P on Si's site with added H near the interface of HfO2/SiO2 on Si(001), top interface SiO<sub>2</sub>/Si(001), no. 1, 2.1 Å on the Si side by r²SCAN (remark: one site in one model; this method missed its lab check) → relaxed Si-H bond length, charge 0 1.482 Å, ν̃_harm(Si-H), charge state 0 2226 cm-1, anharmonic Si–H stretching frequency, charge state 0 2162 cm-1, harmonic Si-D stretching-mode wavenumber in the 0 charge state 1601 cm-1, anharmonic Si-D LVM wavenumber, q = 0 1568 cm-1
substitutional P on the Si site with added H near the Al<sub>2</sub>O<sub>3</sub>/Si(001) interface, top interface Al<sub>2</sub>O<sub>3</sub>/Si(001), no. 1, 3.2 Å on the Si side by r²SCAN (remark: one site in one model; the passivant doesn't stay bonded at the defect; this method missed its lab check) → relaxed Si-H bond length, charge 0 1.496 Å, ν̃_harm(Si-H), charge state 0 1994 cm-1, anharmonic Si–H stretching frequency, charge state 0 1838 cm-1, harmonic Si-D stretching-mode wavenumber in the 0 charge state 1435 cm-1, anharmonic Si-D LVM wavenumber, q = 0 1355 cm-1
O vacancy with added 2 H near the interface of SiO2 on the polar faces of 4H-SiC, 2.6 Å deep in amorphous SiO<sub>2</sub> measured from interface 1, SiO<sub>2</sub> on the (0001) Si face of 4H-SiC by r²SCAN (remark: one site in one model; this method missed its lab check) → relaxed Si-H bond length, charge 0 1.449 Å, ν̃_harm(Si-H), charge state 0 2431 cm-1, anharmonic Si–H stretching frequency, charge state 0 2377 cm-1, harmonic Si-D stretching-mode wavenumber in the 0 charge state 1749 cm-1, anharmonic Si-D LVM wavenumber, q = 0 1721 cm-1